Calculated properties

Ge(SiH3)(OH)2-SiH3 + Cl2 reaction in water (Ge–Si bond oxidation, cluster model of SiGe), etchant conc. 1 M, single-step oxidation, 3 added explicit H₂O by PBE0-D3(BJ)/SMD//B3LYP-D4 (remark: this method missed its lab check; the change with temperature is unreliable; ωB97M-V's barriers for Ge and SiGe are far above those from measured etch rates) → per-bond log10 TST rate (rate in s⁻¹) for 1 M etchant at T = 80 °C 3.2
gaseous Cu(PMe3)⁺, singlet, cation of: (trimethylphosphine)copper by ωB97X-D3(BJ) → ZPVE 3.149 eV
the reaction Mo(NH3)Cl2* → Mo(NH2)Cl2* + H* on Mo/N-terminated β-Mo2N(001) by harmonic transition-state theory on r2SCAN+rVV10//rev-vdW-DF2 (remark: the same calculation in rev-vdW-DF2 missed its lab check on barriers; a much lower path may exist) → log10(kf/s⁻¹) at 200 °C -0.4, log10(kf/s⁻¹) at 300 °C 1.9, log10(kf/s⁻¹) at 400 °C 3.4, common logarithm of the rate constant of the back reaction in s⁻¹ per site, at 300 °C and unit coverages -2.4
Al(CH3)F2 adsorbed on Al-terminated Al3Ti(110) by RPBE//rev-vdW-DF2 (remark: the same calculation in rev-vdW-DF2 missed its lab check on binding energies) → adsorption Gibbs free energy ΔG_ads(T, p) at T = 200 °C and p = 10 Pa, harmonic approximation 0.11 eV, adsorption Gibbs free energy ΔG_ads(T, p) at T = 300 °C and p = 10 Pa, harmonic approximation 0.37 eV, adsorption Gibbs free energy ΔG_ads(T, p) at T = 400 °C and p = 10 Pa, harmonic approximation 0.63 eV
solid Ga(C4H11N)(Me)Cl2 (C4H11N has SMILES CC(C)(C)N), molecular crystal, space group P212121, 4 formula units per primitive cell, hypothetical packing copied from the Al analogue by r2SCAN-D4//rev-vdW-DF2 (remark: the same calculation in rev-vdW-DF2 missed its lab check on differences between like compounds) → electronic sublimation energy (no vibrational corrections) 112.3 kJ mol⁻¹, subl. enthalpy (298 K) 106.9 kJ mol⁻¹, static sublimation energy (D4 dispersion term only) 46.4 kJ mol⁻¹
ScF3(100) at its fivefold site, reaction Sc(acac)2* + F* + Sn(acac)2(g) → Sc(acac)3* + SnF(acac)(g) at a top Sc atom (originally bonded to 5 F), 1.62 nm² cell by r2SCAN+rVV10 (remark: not checked against measurements; a state may be metastable; crowded by its periodic images; includes a rearrangement of the surface) → energy change on ligand uptake 1.34 eV
amorphous HfO2 with 6.7 OH per 100 Å² of surface, bis(cyclopentadienyl)dimethylhafnium adsorbed on a full inhibitor layer of (dimethylamino)trimethylsilane (bound by SiMe3(NMe2) + H* → SiC3H9* + C2H7N; 2.5 per nm²), less one molecule per cell,, 1.19 nm² slab cell, gas phase at 10 Pa by transition-state theory on r2SCAN+rVV10 (remark: not checked against measurements; one patch of a glass that a learned potential made; with estimated vibrations) → log10(θ) at adsorption-desorption equilibrium for the intact molecule, 250 °C, reactions ignored -4.7
amorphous In-Ga-Zn oxide (In:Ga:Zn = 5:1:3), In atom (bonded to 6 O; 2.70 Å from the defect) at interstitial H (charge +1; as a hydroxyl; nearest metals Zn at 2.3 Å, In at 2.6 Å, In at 2.7 Å, In at 2.7 Å and Zn at 3.0 Å) by LAK on r2SCAN geometries (remark: such values missed their lab check, which had only other elements; a learned potential made the glass) → nuclear quadrupole interaction constant C_Q(¹¹⁵In) -108 MHz
amorphous TiO2 with 4.1 OH per 100 Å² of surface, reaction C3H9Si* + H2 → C3H10Si + H* at a full inhibitor layer of (dimethylamino)trimethylsilane (bound by SiMe3(NMe2) + H* → SiC3H9* + C2H7N; 3.4 per nm²), 1.46 nm² slab cell, gas phase at 10 Pa by transition-state theory on r2SCAN+rVV10 (remark: this method missed its lab check on layers' densities and losses; one patch of a glass that a learned potential made; with estimated vibrations) → log10 of the frequency factor for reaction of the adsorbed molecule in s⁻¹ at 250 °C 10.9, log10 of the rate constant from the adsorbed state in s⁻¹ at 250 °C -10.9
reaction Ru(dmbd)(CO)3* + O* → Ru(CO)3* + CH3C(CH2)C(CH3)CH2O* on Ru(10-15), dmbd: 2,3-dimethylbutadiene by r2SCAN+rVV10//rev-vdW-DF2 (remark: the same calculation in rev-vdW-DF2 missed its lab check; only an estimate, as no saddle converged) → barrier height from the separately adsorbed reactants 2.80 eV
formation of O⁺ and Ru(O)H2 by cleavage of the rearranged molecular ion RuO2H2⁺ in the gas phase by ωB97M-V//ωB97X-D3(BJ) (remark: not checked against measurements) → dissociation energy at 0 K 8.69 eV
gas-phase reaction ReO3(OiPr) → ReO3H + Me2CO by transition-state theory on ωB97M(2)//PBE0-D3(BJ) (remark: not checked against measurements) → lg(k∞/s⁻¹) at T = 200 °C -10.2, lg(k∞/s⁻¹) at T = 300 °C -6.1, lg(k∞/s⁻¹) at T = 400 °C -3.3
amorphous SiO2 with 4.1 OH per 100 Å² of surface, reaction O-[C4H12NSi]* + MoOCl4 → O-MoCl4(O[C4H12NSi])* at a full inhibitor layer of bis(dimethylamino)dimethylsilane (bound by SiMe2(NMe2)2 + H* → SiC4H12N* + C2H7N; 2.1 per nm²), 1.45 nm² slab cell, gas phase at 10 Pa by transition-state theory on HSE06-D3(BJ)//r2SCAN+rVV10 (remark: not checked against measurements; its electronic state is in doubt; one patch of a glass that a learned potential made; the adsorbed precursor is ionized, so this holds only at about one per cell; the slab has a lower form; with estimated vibrations) → log10 of the rate constant from the adsorbed state in s⁻¹ at 400 °C -4.4
the reaction HI* + O* → OH* + I* on Mo(110) by rev-vdW-DF2 (remark: not checked against measurements) → reaction energy with each species adsorbed separately -1.33 eV
H_i near the a-Al2O3/a-InGa3Zn2O8 interface, 0.6 Å deep in the amorphous InGa3Zn2O8 measured from interface #1, number of bonds: 1 to O for charge +1 e, 1 to Ga and 1 to Zn for charge -1 e by TASK (remark: one site in one model; shallow levels aren't counted) → lowest-formation-energy charge state across the whole amorphous InGa3Zn2O8 band gap 1 e
tetragonal potassium rhodium phosphide (KRh2P2) (space group No. 139), structure optimized with r2SCAN by DFT-HSE06 → vF (Fermi-surface average) 7.19 ×10⁵ m/s